the surface reaction NbI₅(ads) + SiH₃(ads) → NbI₄(ads) + SiH₃I(ads) on Si-terminated NbSi₂(101̄2) was studied in RPBE//rev-vdW-DF2 (remark: this method puts whole depositions too far uphill; the surface itself rearranges), where its surface reaction energy ΔE, each adsorbate in its own cell equals -0.04 eV.
The reaction CH3* + H* → CH4(g) (recombinative desorption) at two neighbouring top atoms (N-CH3 and N-H) on H-terminated GaN(0001̄) apart from the reaction site (H on three top atoms in four, 1.05 nm² cell) was studied in r²SCAN+rVV10 (remark: not checked against measurements; its electronic state is in doubt), where its pre-desorption reaction energy (to adsorbed products) equals 3.50 eV and its E_des of the gaseous product equals 0.19 eV.
Within r²SCAN+rVV10, the reaction N-H* + Hf(NMe2)4 → N-Hf(NMe2)3* + HNMe2 (Hf(NMe2)4 = tetrakis(dimethylamido)hafnium) at a full inhibitor layer of bis(dimethylamino)dimethylsilane (bound by SiMe2(NMe2)2 + H* → SiC4H12N* + C2H7N; 2.0 per nm²), less one molecule per cell, on β-Si₃N₄(0001) surface terminated with 6.0 OH nm⁻² and 6.0 NH nm⁻² (1.50 nm² cell) (remark: not checked against measurements; other bonds change too; the slab has a lower form) is found to have a reaction energy from the separated reactants to the adsorbed products of 0.04 eV and an overall reaction energy, separated reactants to separated products of -0.45 eV.
Within rev-vdW-DF2, CCHCHC(C)C* → CCHCHCC* + C* on Ir(211) (remark: not checked against measurements) is found to have a surface reaction energy ΔE, each adsorbate in its own cell of -0.13 eV.
The reaction Si-Si + HF → Si-F + H-Si of one molecule with one Si-Si bond in hydrogenated a-Si containing 10 atomic percent hydrogen (represented by H₁₂Si₁₀₈) (lowest found in a search over such bonds) was studied in PBE0-D3(BJ) on r²SCAN+rVV10 geometries (remark: the same calculation in r2SCAN+rVV10 missed its lab check on reaction energies; a learned potential made the glass; some cells of the glass have a lower form), where its product-state energy with the free molecule plus empty glass as the zero of energy (negative = more stable) equals -2.19 eV.
Within rev-vdW-DF2, the reaction AlCpI2* → AlCpI* + I* on Al-terminated Al3Ta(110) (remark: this method puts whole depositions too far uphill) is found to have a surface reaction energy ΔE, each adsorbate in its own cell of 0.28 eV.
the dissociation step *MoO(C₂H₄)Cl₂ → *MoOCl₂ + *C₂H₄ on the (110) facet of Mo was studied in rev-vdW-DF2 (remark: this method puts whole depositions too far uphill), where its surface reaction energy ΔE, each adsorbate in its own cell equals -0.10 eV.
Within r²SCAN+rVV10//rev-vdW-DF2, the reaction cyclo[CCCH2CH2CCCHCH]* → CCH2CH2CCCHCHC* on Ru(0001) (remark: not checked against measurements) is found to have a surface reaction energy ΔE, each adsorbate in its own cell of -0.95 eV.